* CaI<sub>2</sub> (calcium iodide) (#166), nanosheet, 4 layers: rVV10 IP 6.5 eV
* orthorhombic silver indium selenide, (010) surface, 8.5 Å film: HSE06 IP 6.2 eV
* PbTe (lead telluride) (#194), (11-20) surface, 13.5 Å film: SCAN+rVV10 IP 4.6 eV [lab value: PbTe (Fm-3m): ionisation energy = 4.9 eV (photoemission threshold)]
* Mg<sub>2</sub>Cd<sub>3</sub>STe<sub>4</sub> (#8), (010) surface, 9.0 Å film: PBEsol IP 5.6 eV
* Pb<sub>2</sub>O<sub>3</sub> (lead sesquioxide) (#14), (001) surface, 10.8 Å film: PBEsol IP 5.6 eV
* Cu<sub>2</sub>GeS<sub>3</sub> (copper germanium sulfide) (#44), (100) surface, 5.6 Å film: PBEsol IP 5.2 eV
* Li<sub>2</sub>YO<sub>6</sub>I (#148), (11-20) surface, 10.3 Å film: HSE06 IP 7.6 eV
* WMoTe4 (Cmm2), sheet, 1 layer: rVV10 IP 4.9 eV
* Al2BP2As (P3m1), (11-20) surface, 5.5 Å film: HSE06 IP 5.4 eV
* K<sub>4</sub>H<sub>3</sub>F (#139), (100) surface, 5.5 Å film: r2SCAN IP 3.9 eV
* Ca2AlGeAs (P21/m), (010) surface, 12.7 Å film: HSE06 IP 3.9 eV
* CsAc<sub>2</sub>F<sub>7</sub> (#65), (100) surface, 15.5 Å film: r2SCAN IP 7.8 eV
* PtS<sub>2</sub> (platinum disulfide) (#186), nanosheet, 4 layers: HSE06+D3(BJ) (remark: doubtful) IP 6.5 eV
* GaAl<sub>3</sub>AsSb<sub>3</sub> (#156), (11-20) surface, 6.4 Å film: sX-LDA IP 5.5 eV
* CdInSbSe, (11-20) film, about 9 Å thick (on the ordered crystal's own axes), with Bi for the outermost Sb: mTASK IP 4.9 eV
* Ga4AlPSb4 (Imm2), (100) surface, 4.2 Å film: PBEsol IP 4.8 eV
* Ta<sub>2</sub>WMoO<sub>11</sub> (#160), nanosheet, 2 layers: HISS (remark: doubtful) IP 10.8 eV
* ordered CdS<sub>0.5</sub>Se<sub>0.5</sub> (#122), (110) surface, 4.2 Å film: HSE06 IP 6.4 eV
* Mg2CdO3 (Cc), (010) surface, 10.1 Å film: r2SCAN IP 5.6 eV
* K2RbCs3Sb2 (#156), (11-20) surface plane, 15.4 Å slab: PBEsol IP 2.4 eV
* BaBe<sub>2</sub>N<sub>2</sub> (#140), (101) surface, 4.7 Å film: PBEsol IP 2.9 eV
* KBrF<sub>6</sub> (potassium hexafluorobromate) (#166), (11-20) surface, 7.7 Å film: r2SCAN+rVV10 IP 8.5 eV
* Ba<sub>2</sub>MgH<sub>6</sub> (#225), (111) surface, 13.8 Å film: r2SCAN IP 4.0 eV
* BeGeN<sub>2</sub> (#33), (100) surface, 10.3 Å film: HSE06 IP 6.2 eV
* ZnCN<sub>2</sub> (zinc cyanamide) (#166), (10-10) surface, 9.3 Å film: HSE06 IP 5.7 eV
* BiIn<sub>3</sub>Te<sub>6</sub>, nanosheet: HSE06 IP 4.8 eV
* CdSiPAs (#9), (010) surface, 8.1 Å film: PBEsol+D3 IP 5.2 eV
* SiGe (P4122), (001) surface, 9.7 Å film, hydrogen-capped: PBEsol IP 4.9 eV
* Cs<sub>2</sub>CaClI<sub>3</sub> (#71), (010) surface, 6.0 Å film: SG4 IP 5.7 eV
* γ-PdCl2 (P21/c), sheet, 2 layers: r2SCAN+rVV10 IP 6.6 eV
* AcZnAsO (#129), (100) surface, 8.3 Å film: r2SCAN IP 3.8 eV
* As<sub>2</sub>O<sub>3</sub> (arsenic(III) oxide) (#4), nanosheet, 1 layer: r2SCAN+D3(BJ) IP 6.3 eV